We ran detailed balance with unit sticking on r2SCAN+rVV10//rev-vdW-DF2 on WBr4/t-WSi2(112) (Si-terminated) (remark: the same calculation in rev-vdW-DF2 missed its lab check on binding energies; the surface itself rearranges) and found that its log10 of the desorption rate constant in s⁻¹ (200 °C) is -13.7, its log10 of the desorption rate constant in s⁻¹ (300 °C) is -8.2 and its log10 of the desorption rate constant in s⁻¹ (400 °C) is -4.3. When an In atom (bonded to 5 O; 3.89 Å from the defect) at interstitial H (charge -1; as H on metal; nearest metals Zn at 1.7 Å, In at 1.8 Å, Zn at 2.9 Å, Ga at 3.2 Å and In at 3.4 Å) in a-InGaZnO4 (cooling rate 270 K/ps) is calculated with r2SCAN meta-GGA (remark: such values missed their lab check, which had only other elements; a learned potential made the glass; usually not the lowest form at this charge; includes a lasting rearrangement of the glass), the quadrupole coupling C_Q of ¹¹⁵In is 224 MHz and the field-gradient asymmetry η is 0.10. When a freestanding 1.26-nm-thick (100)-oriented thin film of NiSi2 [Fm-3m] (9 atomic layers, both faces Si-terminated) is calculated with PBEsol on rescaled r2SCAN geometries, the density of states at the Fermi level is 0.366 states/(eV atom). We ran r2SCAN+rVV10 on a single Rh adatom at a close-packed step on the Mo(110) surface (remark: the slab's magnetism may be an artefact) and found that its energy at the step's foot relative to the terrace is -0.293 eV.